Calculated properties

At the r2SCAN+rVV10 level, a substitutional lanthanum impurity at the arsenic site in α-arsenic triselenide (4e Wyckoff site, 3 Se neighbours, mean distance 2.42 Å) shows a nearest-neighbour La–Se distance, charge state +2 of 2.95 angstrom, a La dopant offset from the lattice site at q = +2 of 1.23 angstrom, a nearest-neighbour La–Se distance, charge state 0 of 2.94 angstrom and a La dopant offset from the lattice site at q = 0 of 0.86 angstrom.
According to HSE06+rVV10 on r2SCAN+rVV10 geometries, one Ni atom on free-standing monolayer graphene with a V2 defect singly H-terminated at all 4 rim sites (remark: the same calculation in r2SCAN+rVV10 missed its lab check) has a −ΔE_ads at the most stable site, relative to the free atom of 1.33 eV, an energy at the top of the pass-through barrier, relative to the atom far from the sheet of -0.49 eV, a ΔE at the most stable site, relative to an adatom on the defect-free sheet of -0.76 eV and an energy of the penetration transition state referenced to the adatom on the pristine sheet of 0.08 eV.
At the r2SCAN+rVV10 level, F-bearing a-Al2O3 in a rearranged geometry after 1:2 exchange of O for F at 3.6 O sites/nm² (1.11 nm^2 surface supercell) (remark: a rebuilt layer, which a real surface needn't reach; from a provisional projection; one patch of a glass that a learned potential made) shows a F-Al ICOHP (avg.), added F attached to 2 Al of -5.01 eV and an ICOBI_avg (F–Al) for added F with 2 F–Al bonds of 0.37.
At the optB88-vdW//PBE0-D3(BJ) level, the gas-phase reaction HiPr-amd → CH3CH(CH3)NHC(CH3)NH + CH3CHCH2 (HiPr-amd: N,N'-diisopropylacetamidine) (remark: the same calculation in ωB97M-V missed its lab check on main-group barriers) shows an activation enthalpy at 298 K (one step) of 239.8 kJ mol⁻¹.
At the RPBE on rescaled r2SCAN geometries level, a free-standing 1.16 nm thick (100) film of Ta (space group Im-3m) (7 atomic layers, 300 K, current along [011]) (remark: not checked against measurements) shows a width-normalised ballistic conductance for a chemical potential shift of -0.2 eV of 17.4 G₀/nm, a width-normalised ballistic conductance for a chemical potential shift of -0.1 eV of 16.4 G₀/nm, a width-normalised ballistic conductance for a chemical potential shift of +0.1 eV of 13.0 G₀/nm and a width-normalised ballistic conductance for a chemical potential shift of +0.2 eV of 11.8 G₀/nm.
According to r2SCAN ΔSCF, the O atom (of those within 4 Å) whose 1s level changes most at an O vacancy holding one H (charge +1) in non-crystalline In–Ga–Zn oxide with [In]:[Ga]:[Zn] = 3:1:1 (remark: not checked against measurements; a learned potential made the glass; without the cell's charged background, about 0.2 eV higher per unit of positive charge; some sites include a lasting rearrangement of the glass) has an average O 1s chemical shift from the mean oxygen binding energy in the defect-free film (12 sites) of 0.18 eV, a minimum ΔE_B(O 1s) over 12 sites, referenced to the mean for O in the defect-free film of -0.34 eV and a maximum ΔE_B(O 1s) over 12 sites, referenced to the mean for O in the defect-free film of 1.09 eV.
At the r²SCAN level, an In atom (bonded to 5 O; 2.65 Å from the defect) at an O vacancy holding one H (charge +1; as H on metal; the missing O was bonded to 3 In and 1 Zn; nearest metals Zn at 1.9 Å, In at 2.1 Å, In at 2.5 Å, In at 2.6 Å and Zn at 3.5 Å) in amorphous In-Ga-Zn oxide (In:Ga:Zn = 2:1:1) (remark: not checked against measurements; a learned potential made the glass; without the cell's charged background, about 0.2 eV higher per unit of positive charge; with the core hole its sign may differ) shows an In 1s BE shift (initial state only) vs. mean In BE of the defect-free film of 0.34 eV and an In 1s BE shift (initial state only, same atom, defective minus pristine) of 0.29 eV.
At the HSE06 on r2SCAN+rVV10 geometries level, polar orthorhombic (Pca21) HfO2 with Mn on 3.12% of the cation sites and compensating vacancies on 1.56% of the O sites (stress-free, one quasi-random Hf31MnO63 cell, uniform polarization reversal through the tetragonal structure) (remark: not checked against measurements) shows a barrier height for polarization switching of 62.8 meV per formula unit.